DFT results

compound  space group  case  theory  remark  result
pyrochlore neodymium zirconate  -  (110)-oriented surface  r2SCAN meta-GGA  4f levels left out  ionization potential 5.58 eV
C6O3N6  P21  (001) surface  r2SCAN+D4  -  surface energy 0.12 J/m²
FeAl6Sn2  P-62m, hexagonal  -  r2SCAN meta-GGA  -  formation energy 0.03 eV per atom
HfNb2C2  C2/c, monoclinic  -  r2SCAN meta-GGA  -  net magnetic moment 0.00 μB per atom
V2InC  P63/mmc, hexagonal  -  r2SCAN meta-GGA  -  formation energy -0.44 eV per atom
Fe3Rh  P4/mmm, tetragonal  (102)-oriented surface  r2SCAN meta-GGA  -  surface energy 2.44 J/m²
AgSnF6  P-1, triclinic  transition: either  HSE06 fit to orders  -  Curie-Weiss temperature by the fit to orders in HSE06 -4 K
Ba4Nd2Cu6O13  Pmmm, orthorhombic  -  r2SCAN meta-GGA  -  density 6.62 g/cm³; energy above competing phases 1 meV/atom; states at Fermi level 0.27 per eV per atom
palmierite-type lead orthovanadate  -  -  r2SCAN+rVV10  -  net magnetic moment 0.00 μB per atom
Fe2Co3Ge  P-3m1  -  r2SCAN meta-GGA  -  largest atomic moment 3.16 μB; magnetisation 1.83 T; size of the spin polarisation at Fermi level 39 %; lead of parallel spins over the best other order 106 meV per magnetic atom
Hg2Cd2ZnTe5  I-4m2  (001) surface  r2SCAN+rVV10  may be polar  surface energy 1.06 J/m²
BaS4O13  C2/c, monoclinic  -  r2SCAN meta-GGA  -  net magnetic moment 0.00 μB per atom